Fe3Ni7 [C2/m, monoclinic], +3% (001) biaxial strain
functional: GGA-PBEsol
electron spin polarization in an energy window around E_F: -62.79 %
highest spin moment of any atom: 2.881 Bohr magnetons
energy relative to the unstrained structure: 21.30 meV atom⁻¹
half-trace of the in-plane stress tensor (compression negative): 9.970 GPa

NbMoTi2O8 [C222], -4.5% biaxial strain in the (001) plane
functional: DFT-LDA
electron spin polarization in an energy window around E_F: 23.60 %
highest spin moment of any atom: 0.956 Bohr magnetons

CrPd9Au2 [I4/mmm], I4/mmm order with 67% unlike pairs
functional: mBEEF
electron spin polarization in an energy window around E_F: 25.51 %

PtCuF4 [C2/m, monoclinic], in the unit cell of PtAgF4
functional: GGA-PBEsol
electron spin polarization in an energy window around E_F: -62.53 %
highest spin moment of any atom: 0.445 Bohr magnetons

VPt3 [P6_3/mmc, hexagonal]
functional: GGA-PBEsol
electron spin polarization in an energy window around E_F: 0.79 %

GdTe2 [P4/nmm], +1% uniaxial strain along [001]
functional: GGA-PBEsol
electron spin polarization in an energy window around E_F: -77.18 %
highest spin moment of any atom: 6.725 Bohr magnetons
energy relative to the unstrained structure: 0.853 meV atom⁻¹
σ (uniaxial, tension positive): 0.915 GPa

CuAgIrBr6 [R3, rhombohedral]
functional: optPBE-vdW
remark: doubtful: the smearing may have much effect on the result
electron spin polarization in an energy window around E_F: -39.62 %
highest spin moment of any atom: 0.304 Bohr magnetons

BaLaFeTaO6 [I-4, tetragonal]
functional: r²SCAN
electron spin polarization in an energy window around E_F: -100 %